Computed values

SiHOC(CH$_{3}$)(CHC(CH$_{3}$)(O)) adsorbed on the Mo(111) surface by rev-vdW-DF2 => closest C(ads)–Mo(surf) contact 2.29 Å, closest O(ads)–Mo(surf) contact 2.14 Å, closest Si(ads)–Mo(surf) contact 2.54 Å, closest H(ads)–Mo(surf) contact 1.90 Å, longest C-C bond length in the adsorbate 1.51 Å, longest C-O bond length in the adsorbate 1.41 Å